Calculated properties

As measured, Hf2S (P63/mmc) has a density of 11 g/cm³ (x-ray). At the r²SCAN level, Hf2S [P-3m1] shows a density of 11.15 g cm⁻³, a decomposition energy ΔEd (compound minus competing phases) of 30 meV per atom, a cohesive energy of 6.37 eV/atom and a density of states at the Fermi level of 0.24 per eV per atom.

In the lab, MgGeN2 (Pna21) shows a density of 4.41 g/cm³ (X-ray density, X-ray powder diffraction). At the r2SCAN+rVV10 level, MgGeN2 (magnesium germanium nitride) [I-42d, No. 122] shows a density of 4.45 g cm⁻³, a decomposition energy ΔEd (compound minus competing phases) of 26 meV per atom and a cohesive energy of 4.63 eV/atom.

At the HSE06 with spin-orbit coupling level, BiCuO2 [P21/m] shows a conduction-band-edge spin splitting calculated with HSE06 of 0.000 meV, an energy gap Eg from the HSE06 hybrid functional with spin–orbit interaction of 1.72 eV, a HSE06 spin splitting at the valence band maximum of 0.000 meV, a linear-in-k spin-splitting parameter of the valence band edge from HSE06 of 0.00 eV Å, a linear-in-k spin-splitting parameter of the conduction band edge from HSE06 of 0.00 eV Å and a HSE06 lowest direct band gap minus fundamental band gap, both including spin–orbit coupling of 0.35 eV.

At the G0W0@r2SCAN, with spin-orbit coupling where it matters, averaged at 300 K, over all directions level, BeSiP2 [I-42d] shows a ⟨me*⟩ (G₀W₀) of 0.36 m₀.

At the HSE06+D3 level, PdSeS [P2_12_12_1, No. 19] shows a total magnetic moment per atom of 0.00 μ_B/atom.

At the r²SCAN level, fergusonite lutetium orthoniobate shows a density of 7.75 g cm⁻³, a decomposition energy ΔEd (compound minus competing phases) of -105 meV per atom and a cohesive energy of 7.11 eV/atom.

At the r2SCAN+rVV10 level, AgIn3P2Te2 [P-4m2, No. 115] shows an incompressibility of 56 GPa.

According to r²SCAN, Hf4IrTl [P4/mmm, No. 123] has a spectral bandwidth of optical hyperbolicity of 0.00 eV, a metric chroma (C*) of 2, a L* of 78, a redness (a*) of -2, a b* component in CIE L*a*b* color space of 0.0 and a smallest principal value of ħω_p of 2.03 eV.

According to rev-vdW-DF2, InAsSe [Pnma] has a density of 5.52 g cm⁻³ and a decomposition energy ΔEd (compound minus competing phases) of 35 meV per atom.

According to HSE06, with r2SCAN's spin-orbit correction, InAlSeS2 [Cc] (wavelength: 193, thickness: 2000, diameter: 80, bias: 5, gap: HSE06, bands: semilocal, electron mobility: 200) (remark: with an input set by hand) has a calculated photodiode band gap of 2.72 eV.

At the PBEsol level, NiAs-type nickel bismuthide shows a mean atomic volume of 18.9 Å3/atom.

At the r²SCAN level, orthorhombic ZnGeN2 [Pna21] shows a density of 6.05 g cm⁻³, a decomposition energy ΔEd (compound minus competing phases) of -231 meV per atom and a cohesive energy of 4.04 eV/atom.